According to HSE06, a nearest-neighbor V$_{\mathrm{O}}$–La$_{\mathrm{Zr}}$ pair in m-ZrO$_{2}$ (charge +2, spin 1/2, on the O site with 3 Zr at a mean 2.09 Å, about C1 symmetry, nucleus: Zr with 6 O at 1.98 to 2.15 Å, 2.15 Å from the atom with the most spin) (remark: the isotropic part lacks core polarization) has a ⁹¹Zr dipolar hyperfine term T (A∥ = a$_{iso}$ + 2T) of 0.34 MHz. According to HSE06, C interstitial near the 4H-SiC(11$\bar{2}$0)/nitrided SiO$_{2}$ interface (0.1 Å into amorphous SiO$_{2}$ from interface 2, bonded to 1 H + 1 N + 1 Si at charge +2 and to 1 O + 2 Si at charge -2) (remark: one site in one model; includes a wider rearrangement of the stack; its rebonding leaves an atom further out short of a bond; the defect moves or rebonds away from this site; not converged with the cell's size; this method missed its lab check) has a U_eff (q = -1) of -0.73 eV. At the HSE06 on r2SCAN geometries level, the recoil ejection of SiF3 from the surface of Si(100)-(2×1), with one H on each dimer atom, then modified (added HF: 5.1 per nm²) (kick along the outward normal to the group SiF3 as a whole, which has 1 Si-Si bond to the surface and whose Si lies 1.48 Å below the highest atom, 1.18 nm² cell at 0 K) (remark: the same calculation in r2SCAN missed its lab check on differences between elements' cohesive energies) shows a ΔE for removal of neutral SiF$_{3}$ to infinity (all atoms frozen) of 3.21 eV. According to HSE06+D3(BJ)//r2SCAN+rVV10, Ag_1 on clean MgO(100) (remark: the same calculation in r2SCAN+rVV10 missed its lab check on metal adatoms) has an adsorption energy referenced to the isolated gas-phase atom (negative if bound) of -0.703 eV. At the optB88-vdW//rev-vdW-DF2 level, IrF$_{5}$ on Ir(100) (remark: the same calculation in rev-vdW-DF2 missed its lab check on binding energies) shows a ΔG$_{ads}$ (harmonic approximation, 200 °C, 10 Pa) of -2.73 eV, a ΔG$_{ads}$ (harmonic approximation, 300 °C, 10 Pa) of -2.43 eV and a ΔG$_{ads}$ (harmonic approximation, 400 °C, 10 Pa) of -2.14 eV. According to harmonic transition-state theory on r2SCAN+rVV10//rev-vdW-DF2, the reaction N2H4* → NH2NH* + H* on Ru(0001) precovered with 2.0 CH2CHCHCH2 per nm² (1.02 nm² cell) (remark: the same calculation in rev-vdW-DF2 missed its lab check on clean surfaces' barriers; any barrier to entering the layer is left out) has a decadic logarithm of the reactive sticking coefficient at 300 °C in the absence of blocking by the layer of 0.0. According to ωB97X-D3(BJ), the reactant complex of the gas-phase ligand exchange W(CH3)6 + AlCl3 → W(CH3)5Cl + Al(CH3)Cl2 (singlet) has a length of the W–C bond that is cleaved in the reaction of 2.23 angstrom, a W–C Mayer BO (bond cleaved in the reaction) of 0.87, a length of the Al–Cl bond that is cleaved in the reaction of 2.11 angstrom, an Al–Cl Mayer BO (bond cleaved in the reaction) of 1.15, a r(W–Cl) for the bond made in the reaction of 5.11 angstrom and a W–Cl Mayer BO (bond made in the reaction) of 0.00. At the r2SCAN on r2SCAN+rVV10 geometries level, a Cl atom (bonded to Mo; one of 4 alike) of intact adsorbed MoOCl4 on monoclinic HfO$_{2}$($\bar{1}$11) fluorinated to 18.3 F atoms/nm² (coverage 0.76 × 10¹⁴ cm⁻²) (remark: the surface is metastable, as it has a lower form) shows a Cl Bader charge (ground state) of -0.42 e, a net Bader charge of the core-ionized chlorine atom, core-hole charge included of 0.12 e, a core-hole-induced increase in the adsorbate's Bader electron count (overestimates CT) of 0.05 and an initial-state ΔBE(Cl 2p3/2) range across like atoms (max − min) of 0.15 eV. At the rev-vdW-DF2 with HSE06 band edges level, the point defect Al$_{\mathrm{Zn}}$ in ordered ZnSe$_{0.25}$S$_{0.75}$ (P$\bar{4}$3m) (atomically ordered alloy, each species in equilibrium with its pure elemental phase) (remark: not checked against measurements) shows a formation energy (E$_{F}$ = E$_{g}$/2) of -0.59 eV and a favoured charge state with the Fermi energy at the middle of the band gap of 1 e. At the HSE06 ΔSCF on r2SCAN+rVV10 geometries level, a C atom (in C5H13InNO; bonded to 2 H, N and C) of the adsorbed product of the step O-InMe(dmp)* + H2O → O-In(OH)(dmp)* + CH4 (earlier: InMe2(dmp) binds at O-H and loses Me as CH4; dmp = 3-dimethylaminopropyl) on hydroxylated wurtzite ZnO(0001), with 5.6 bridging OH per nm² (coverage 0.92 per nm²) (remark: its lab check passed, but had no case like this; the slab has an unscreened polarization field; the slab's own field lowers the top's lines by roughly 0.2 eV against the substrate's; the product may have lower forms) shows a C 1s core-level binding energy (CLBE, from the surface's pre-adsorption vacuum level, aligned to one measured peak) of 289.55 eV. According to HSE06 ΔSCF, a Ge atom (bonded to 3 Ge at 2.53 to 2.64 Å; 0.0 Å from the defect's centre; 0.5 Å into the Ge from the interface) at a Ge dangling bond (backed by three Ge) (charge -1; 0.5 Å into the Ge from the interface) in a stack of nitrided GeO2 on Ge(001) (remark: atoms' shifts narrowly missed their lab check; one small model of the interface) has a Ge 2p binding energy shift with respect to the average in the interior of defect-free germanium of -0.96 eV. At the HSE06 ΔSCF on r2SCAN+rVV10 geometries level, a surface Al atom (bonded to 3 N, and to Cl of the adsorbate; level with the adsorbate-free surface's top heavy atom) beside reacted SiHCl3 (split into Cl2HSi (on Al and N) and Cl (on Al)) on pristine AlN(10$\bar{1}$0) (coverage 1.08 × 10¹⁴ cm⁻²) (remark: its lab check passed, but had no case like this; other products may be lower) shows an Al 2p3/2 CLS relative to the substrate component of 1.26 eV. At the r2SCAN on HSE06 geometries level, Ru on Si's site in 4H-SiC (P63mc) (4H polytype, charge -1, spin 1/2, on the hexagonal site of Si, about Cs symmetry, nucleus: Si with 4 C at 1.85 to 1.90 Å, 3.09 Å from the atom with the most spin, mean of 2 alike) (remark: the isotropic part lacks core polarization) shows a ²⁹Si Fermi contact term of -19.0 MHz and an anisotropic part b of the silicon-29 hyperfine interaction (where A∥ = a + 2b) of -1.42 MHz. According to PBEsol ΔSCF on r2SCAN+rVV10 geometries, a surface O atom (bonded to H and Si, and to W of the adsorbate; donating an H bond to O; 0.2 Å below the adsorbate-free surface's top heavy atom) beside intact adsorbed WO2Cl2 on α-cristobalite SiO2(101) with 4.9 single silanols per nm² (coverage 0.61 per nm²) (remark: its lab check passed, but had no case like this) has an O 1s core-level binding energy (CLBE, from the surface's pre-adsorption vacuum level, aligned to one measured peak) of 538.86 eV and an O 1s CLS relative to the substrate component of 0.92 eV. According to RPBE on rescaled r2SCAN geometries, a freestanding [110]-oriented nanowire, 0.95 nm in diameter, of ScAl$_{2}$ (Fd$\bar{3}$m) (wire stoichiometry Al$_{14}$Sc$_{7}$, 21 atoms in the 1D unit cell, temperature 300 K, axial current flow) (remark: not checked against measurements) has a conductance in the ballistic limit (Fermi energy shifted by -0.2 eV) of 3.10 G₀, a conductance in the ballistic limit (Fermi energy shifted by -0.1 eV) of 3.34 G₀, a conductance in the ballistic limit (Fermi energy shifted by +0.1 eV) of 3.10 G₀ and a conductance in the ballistic limit (Fermi energy shifted by +0.2 eV) of 2.77 G₀. At the RPBE on r2SCAN geometries level, the point defect Zr$_{\mathrm{Ti}}$ in TiB$_{2}$ (P6/mmm) (element-rich limits at μ$_{i}$ = μ$_{i}$(pure element) or where a vacancy formation energy reaches zero, other compounds neglected) (remark: not checked against measurements; may not be converged with the cell's size) shows a Zr impurity formation energy in the Ti-rich limit, referenced to bulk Zr of 0.62 eV and a Zr impurity formation energy in the B-rich limit, referenced to bulk Zr of -2.48 eV. According to HSE06, interstitial O near the interface of Al2O3 on As-terminated In0.5Ga0.5As(001) (0.2 Å into the In0.5Ga0.5As from interface 1, the upper As-terminated (001) face of In0.5Ga0.5As against Al2O3, bonded to 1 Al + 1 As at charge +2, bonded to 1 Al + 1 As at charge 0) (remark: one site in one model; one charge is only metastable; includes a wider rearrangement of the stack; this method missed its lab check; includes rebonding) has a ΔQ = (Σ m$_{i}$ ΔR_i²)^½ between charge states +2 and 0 of 16.7 amu^½ Å. According to ωB97M-V/SMD//B3LYP-D4, the aqueous oxidation of the Ge-Ge bond of GeH2(OH)-GeH3 (a cluster model of germanium) by H2O2 with HCl (3 further explicit waters, etchant at 1 mol/L, its parts already together, multistep oxidation) (remark: this method missed its lab check; probably too high, as this functional overestimates saddles with a long O-O bond; ωB97M-V's barriers for Ge and SiGe are far above those from measured etch rates) has a gas-phase electronic energy component of the Gibbs free energy of activation at 25 °C of 112.4 kJ mol⁻¹, a continuum solvation contribution to ΔG‡ at 25 °C of -1.0 kJ mol⁻¹, a ΔZPE‡ at 25 °C of -3.8 kJ mol⁻¹, a thermal enthalpy contribution to ΔG‡ at 25 °C of -4.1 kJ mol⁻¹ and an entropy term (-TΔS) of the free energy barrier at 25 °C of 9.8 kJ mol⁻¹. At the r²SCAN level, one impact of a neutral 50 eV Ar atom on bare TiN(100) (incident along the normal, aimed at a point 0.1 Å from the highest Ti atom, on a line that passes 0.10 Å from Ti 0.2 Å below the top and 0.10 Å from N 2.2 Å below the top, slab at 0 K) (remark: not checked against measurements; one trajectory, not a mean) shows a post-impact energy of the relaxed slab and all species leaving it, kinetic energy excluded, with respect to the original slab and the isolated projectile of 11.82 eV. According to r2SCAN+rVV10, the band of the symmetric Si-Cl stretch of Cl bonded to Si (the 2nd highest in wavenumber of 3 such; one mode per cell) at the reacting site before the step O-Si(SiCl3)Cl2* + H2O → O-Si(SiCl3)Cl(OH)* + HCl (earlier: Si2Cl6 binds at O-H and loses Cl as HCl; SiCl3 = trichlorosilyl) on amorphous InGaZnO4 with 6.9 OH per nm² (1.2 nm² cell) (remark: not checked against measurements; one small patch, and a learned potential made the glass) has an absolute IR intensity A per cell (E-field perpendicular to the surface) of 18 km/mol. At the r²SCAN level, interphase-boundary diffusion of Ag along coincidence-matched Rh(111)/Al-terminated α-Al$_{2}$O$_{3}$(0001) (3:1 lattice match, 30° rotation, strains of -2.2% and -2.2% in Al$_{2}$O$_{3}$) (remark: this method missed its lab check; an idealized interface; the cell's two interfaces act on each other across the thin layer) shows a diffusion activation energy along [$\bar{1}$01], including any defect formation of 2.04 eV, a diffusion activation energy along [1$\bar{2}$1], including any defect formation of 2.04 eV, an activation energy difference relative to bulk diffusion, along the easiest direction of -1.41 eV and a ΔQ + E$_{seg}$ for the direction of lowest activation energy, with ΔQ = Q$_{gb}$ − Q$_{bulk}$ of -1.76 eV. At the rev-vdW-DF2 level, an ordered monolayer of the phosphonic acid C18H39O3P (R-PO(OH)2 → RPO3* + H2, R = octadecyl) on clean NiAl(110) (4.33 molecules/nm², 1 per cell) (remark: this kind of calculation missed its lab check; such tilts were far too large) shows a chain tilt θ$_{t}$ away from the perpendicular to the surface of 41 degrees. At the B3LYP-D4/C-PCM level, the aqueous cleavage of the Si-Si bond of Si(OH)3-Si(SiH3)2GeH3 (a cluster model of SiGe) by F⁻ (3 further explicit waters, etchant at 1 mol/L, associative path) (remark: this method missed its lab check) shows a Gibbs free energy increase at 25 °C between the two points that define the ωB97M-V barrier of 53.2 kJ mol⁻¹. At the LAK on r2SCAN geometries level, an O atom (bonded to 1 In, 2 Ga and 1 Zn at 1.91 to 2.44 Å) in amorphous In-Ga-Zn oxide (In:Ga:Zn = 1:2:1) (defect-free, quenched sample 6) (remark: such values missed their lab check; a learned potential made the glass) shows a ¹⁷O C_Q of -3.63 MHz. According to RPBE, Re_2 cluster on the clean RuAl(110) surface (unreacted with the surface) (remark: the same calculation in r2SCAN+rVV10 missed its lab check) has a relative energy of the upright or heaped isomer with respect to the flat-lying isomer of 2.95 eV. At the rev-vdW-DF2 level, the reaction Si$_{3}$H$_{8}$* → SiH$_{3}$SiH$_{2}$* + SiH$_{3}$* on Ni/Si-terminated NiSi(111) precovered with 2.6 PF$_{3}$ per nm² (A = 1.16 nm²) (remark: this method missed its lab check on clean surfaces' barriers; the layer rearranges into a higher form than its reference, and a lower one may exist; a lower path, on which other bonds change too, may exist) shows a reverse barrier height, E$_{b}$,rev, from products at infinite separation on the surface of 2.38 eV, a saddle-point energy with respect to the gaseous reactant of 0.54 eV and a difference in gas-referenced transition-state energy between the covered and clean surfaces (covered − clean) of 0.61 eV. According to r²SCAN, the (V_O + Cl) complex near the SiO$_{2}$/Si$_{0.75}$Ge$_{0.25}$(001) interface with Si$_{0.75}$Ge$_{0.25}$ coherently strained to Si (0.3 Å deep in Si$_{0.75}$Ge$_{0.25}$, measured from interface 1) (remark: one site in one model; a metastable level in HSE06; the same calculation in HSE06 missed its lab check) has an energy of the 0/-1 transition level relative to the valence-band edge of Si$_{0.75}$Ge$_{0.25}$ of 0.51 eV. At the r2SCAN+rVV10 level, the band of the Hf-Si stretch of Si bonded to three Ge and Hf (mixed with the motion of the slab's own bonds; one mode per cell) at the reacting site after the step Si-H* + HfCl4 → Si-HfCl3* + HCl on Si0.5Ge0.5(100)-(2×1), with one H on each dimer atom (1.2 nm² cell) (remark: not checked against measurements; one random arrangement of the alloy; the product may have lower forms; less sure, as it couples to atoms that were held) shows an absolute IR intensity A per cell (E-field perpendicular to the surface) of 7.4 km/mol. At the PBEsol level, a single zinc atom on the (110) face of aluminum (remark: the same calculation in r2SCAN+rVV10 missed its lab check on metal adatoms) shows an adsorption energy referenced to the isolated gas-phase atom (negative if bound) of -1.575 eV. According to r2SCAN with half a core hole, an O atom (neighbours In at 2.13 Å (which has 5 O), In at 2.29 Å (5 O), In at 2.32 Å (6 O), In at 2.33 Å (5 O); 2.4 Å from the defect) at an O vacancy (charge 0; the missing O was bonded to 3 In; nearest metals In at 1.9 Å, In at 1.9 Å, In at 2.5 Å, In at 3.0 Å and Ga at 3.4 Å) in amorphous In-Ga-Zn-O (In:Ga:Zn = 3:2:1) (1 eV broadening applied, energy calibrant: measured ZnO peak) (remark: such values missed their lab check; a learned potential made the glass) has an O K-edge onset energy (σ = 0.25 Mb) of 530.77 eV, a spectral centroid E$_{c}$ of the oxygen K-edge absorption in the range 528 to 548 eV of 537.90 eV, a 1st peak energy in O K-XANES (of 4 peaks) of 532.5 eV, a hν at the 2nd of 4 O K-edge absorption maxima of 535.0 eV, an O K-edge XANES peak position (peak 3 of 4) of 537.6 eV and an O K-edge XAS peak position (4th of 4 peaks) of 540.8 eV. According to PBEsol, polar orthorhombic (Pca21) HfO2 with Sc on 6.25% of the cation sites and compensating vacancies on 1.56% of the O sites ((001) film at +1% biaxial strain, one quasi-random Hf30Sc2O63 cell, uniform polarization reversal with the polar and spacer layers swapping roles) (remark: the same calculation in r2SCAN+rVV10 missed its lab check; real films switch at far lower fields) has a theoretical intrinsic coercivity from the steepest slope of the polarization-reversal path, forward of 26.7 MV/cm and a backward-switching intrinsic E$_{c}$, from the steepest gradient of the energy–polarization path of 26.5 MV/cm. According to RPBE//rev-vdW-DF2, CH$_{3}$Br/ZrSi$_{2}$(021) (c < a < b setting, Si-terminated) (remark: the same calculation in rev-vdW-DF2 missed its lab check) has a ΔE$_{ads}$ (negative for stable adsorption) of 0.00 eV and a ΔE$_{f}$ (vs. CH$_{4}$(g), HBr(g), H$_{2}$(g)) of 0.84 eV.